trigonal Ag4Ga2Al3 (P3m1) was studied in r2SCAN, where its ΔHf equals 0.04 eV/atom. trigonal Nb4VMo (P-3m1) was studied in r2SCAN, where its unscreened Drude ħω_p equals 6.39 eV, its minimum unscreened ħω_p over polarizations equals 6.32 eV, its lowest-energy plasmon equals 10.81 eV, its plasmonic quality factor −ε1/ε2 at 633 nm equals 0.17, its solar absorptance of an opaque sample equals 31 % and its T_vis of a 10 nm film equals 17 %. monoclinic Cu2HfTe3 (P2_1/m) was studied in r2SCAN+rVV10, where its Vzz(Hf) equals -3.98 ×10²¹ V/m², its Hf quadrupolar asymmetry parameter ηQ equals 0.42, its magnitude of the Hf quadrupole coupling constant equals 325 MHz and its highest nuclear quadrupole resonance frequency of hafnium equals 68.3 MHz. Within r2SCAN, monoclinic CaLaGa3O7 (P2_1) is found to have a ΔHf of -2.67 eV/atom. CsPb2InCl8 (P-1) was studied in r2SCAN+rVV10, where its centroid of the occupied In 5s PDOS (E_VBM = 0) equals -6.33 eV, its number of electrons in occupied 5p states per In atom equals 1.4, its number of electrons in occupied 3p states per Cl atom equals 5.5 and its centroid of the occupied Cl 3p PDOS (E_VBM = 0) equals -1.56 eV. Within r2SCAN, Pd14CuTe (Amm2) is found to have a Vzz(Cu) of 4.08 ×10²¹ V/m², a Cu quadrupolar asymmetry parameter ηQ of 0.10, a magnitude of the Cu quadrupole coupling constant of 21.7 MHz, a highest nuclear quadrupole resonance frequency of copper of 10.9 MHz, a Vzz(Te) of -3.23 ×10²¹ V/m² and a Te quadrupolar asymmetry parameter ηQ of 0.72. Ca2Cu6Sb5 (I4/mmm) was studied in r2SCAN, where its DOS at EF equals 0.21 per eV per atom. Within r2SCAN+rVV10, monoclinic K2CeCu2Se4 (C2/m) is found to have an average volume of potassium atoms by Bader partitioning of 21.2 Å3, an average volume of cerium atoms by Bader partitioning of 19.1 Å3, an average volume of copper atoms by Bader partitioning of 14.3 Å3 and an average volume of selenium atoms by Bader partitioning of 33.0 Å3. Within r2SCAN, hexagonal Cu5Si (P-62m) is found to have a ħω_p of 7.14 eV, a square root of the mean-square Fermi velocity of 8.46 ×10⁵ m/s, a bulk resistivity × electron mean free path of 8.44 ×10⁻¹⁶ Ω m², a ħω_p,min of 6.65 eV, a maximum plasma energy ħω_p of 8.03 eV and a resistivity–mean free path product along the best axis of 7.41 ×10⁻¹⁶ Ω m². Within r2SCAN, tetragonal Hf2NiCu3 (P4mm) is found to have an average volume of hafnium atoms by Bader partitioning of 13.7 Å3, an average volume of nickel atoms by Bader partitioning of 15.2 Å3 and an average volume of copper atoms by Bader partitioning of 15.0 Å3. monoclinic LiPbGdSe3 (C2/m) was studied in r2SCAN+rVV10, where its electron band mass equals 0.41 m0. Tl3Y2NpS6 (C2/m) was studied in r2SCAN+rVV10, where its calculated minimum direct band gap equals 1.48 eV and its calculated band gap in the presence of spin-orbit coupling equals 1.16 eV. Within r2SCAN, tetragonal CaCrCoP2 (I-4m2) is found to have a ħω_p of 2.81 eV, a square root of the mean-square Fermi velocity of 3.33 ×10⁵ m/s, a bulk resistivity × electron mean free path of 22.4 ×10⁻¹⁶ Ω m², a ħω_p,min of 2.79 eV, a maximum plasma energy ħω_p of 2.81 eV and a resistivity–mean free path product along the best axis of 21.2 ×10⁻¹⁶ Ω m². Within r2SCAN, orthorhombic Sc3Pd4Al4 (Immm) is found to have a DOS at EF of 0.71 per eV per atom. rhombohedral TlAl(CO3)2 (R-3) was studied in r2SCAN, where its valence-band hole effective mass within the ab plane equals 2.1 m0 and its hole effective mass along c equals 1.9 m0. rhombohedral Cs2Si(OH)6 (R-3) was studied in r2SCAN shifted to the HSE06 gap, where its zero-frequency electronic refractive index equals 1.57, its high-frequency dielectric constant ε∞ equals 2.46, its real part of the complex refractive index at 589 nm equals 1.58, its long-wavelength birefringence equals 0.007, its birefringence Δn at 589 nm equals 0.008 and its Vd equals 68. orthorhombic BaSc2O4 (Cmcm) was studied in r2SCAN, where its first-neighbor distance r(Sc–O) equals 2.06 angstrom and its first-neighbor distance r(Ba–O) equals 2.61 angstrom. tetragonal Ni2RhAu (P4/mmm) was studied in r2SCAN, where its CIE L* equals 87, its CIELAB a* equals 1, its color parameter b* equals 5 and its CIELAB chroma C* equals 5. cubic K2NaMoF6 (Fm-3m) was studied in GW (G0W0 from r2SCAN), where its calculated minimum direct band gap equals 6.38 eV, its calculated band gap in the presence of spin-orbit coupling equals 6.15 eV, its absolute energy difference between the majority- and minority-spin VBMs equals 4.98 eV, its magnitude of the conduction-band-edge exchange splitting equals 0.14 eV, its VBM quasiparticle weight Z equals 0.83 and its spectral weight of the quasiparticle peak at the CBM equals 0.89. Within r2SCAN, monoclinic Mg8Ir2Cu (C2/m) is found to have a Vzz(Cu) of 2.61 ×10²¹ V/m², a Cu quadrupolar asymmetry parameter ηQ of 0.82, a magnitude of the Cu quadrupole coupling constant of 13.9 MHz and a highest nuclear quadrupole resonance frequency of copper of 7.68 MHz. orthorhombic Na2CaMoF8 (Pmmm) was studied in r2SCAN+U, where its V/N equals 12.4 Å³ per atom. o-P2O5 was studied in r2SCAN, where its E_hull equals 7 meV per atom, its atomisation energy per atom equals 5.11 eV/atom and its density equals 2.66 g cm⁻³. When it is measured, the density is 2.7 g/cm³ (orthorhombic). When P2O5 (phase not stated) is measured, the cohesive energy is 4.9855 eV per atom (298 K). Within r2SCAN, YZr2Al2 (P4/mbm) is found to have a ΔHf of -0.38 eV/atom. Within r2SCAN, rhombohedral Ra3Ta2O8 (R-3m) is found to have an energy separation between the two highest valence bands of 0.00 eV. Ba3MnO5 (I4/mcm) was studied in r2SCAN+U, where its elastic constant C11 equals 116 GPa, its elastic constant C12 equals 48.0 GPa, its elastic constant C13 equals 63.4 GPa, its elastic constant C33 equals 138 GPa, its elastic constant C44 equals 40.5 GPa and its elastic constant C66 equals 37.4 GPa. MgHfRuRh (F-43m) was studied in r2SCAN, where its CIE L* equals 72, its CIELAB a* equals 12, its color parameter b* equals 2 and its CIELAB chroma C* equals 12. Within r2SCAN, orthorhombic Li7Ge2 (Cmmm) (remark: metallic, and in good metals electrons carry most of the heat) is found to have a B/G of 1.13, a longitudinal sound velocity of 5.48 km s⁻¹, a shear wave velocity of 3.49 km s⁻¹, an average speed of sound of 3.84 km s⁻¹, a Debye temperature TD of 463 K and a minimum lattice thermal conductivity of 1.1 W/(m·K). monoclinic Sr2ScRuO6 (C2/m) was studied in r2SCAN shifted to the HSE06 gap, where its refractive index at 589 nm for light polarized almost perpendicular to the bc plane equals 2.47, its n(589 nm) at 42° from c equals 2.48 and its refractive index at 589 nm in a direction 41° from the b axis equals 2.55. Within r2SCAN+rVV10, NaCl-type HoTe is found to have a ħω_p of 6.16 eV, a square root of the mean-square Fermi velocity of 8.74 ×10⁵ m/s and a bulk resistivity × electron mean free path of 11.8 ×10⁻¹⁶ Ω m². tetragonal Fe4PtAl5 (P4/mmm) was studied in r2SCAN, where its largest on-site spin moment (sphere-integrated) equals 2.21 μB. tetragonal NiRhPtZn (I-4m2) was studied in r2SCAN, where its real part of the dielectric function at 633 nm equals -8.0 and its imaginary dielectric function ε2(633 nm) equals 27. monoclinic CsKHfS3 (C2/c) was studied in r2SCAN+rVV10 shifted to the HSE06 gap, where its zero-frequency electronic refractive index equals 2.07, its high-frequency dielectric constant ε∞ equals 4.26, its real part of the complex refractive index at 589 nm equals 2.17, its long-wavelength birefringence equals 0.147, its birefringence Δn at 589 nm equals 0.198 and its Vd equals 13.